pristine ruthenium (0001) substrate, surface Ru atom (bonded to 9 Ru, and to Ta of the adsorbate; level with the adsorbate-free surface's top heavy atom) beside intact adsorbed Ta(NtBu)(NEt2)3, adsorbed at an areal density of 0.63/nm² by r²SCAN ΔSCF on r²SCAN+rVV10 geometries (remark: its lab check passed, but had no case like this) -> Ru 3d5/2 binding energy (referenced to the Fermi level, calibrated to one measured line) 279.60 eV, binding energy offset of the ruthenium 3d5/2 photoemission peak from the substrate's own peak -0.40 eV, Ru 3d5/2 XPS shift due to initial-state effects, measured from the substrate's own peak -0.45 eV, ΔBE_final(Ru 3d5/2) vs. substrate peak 0.05 eV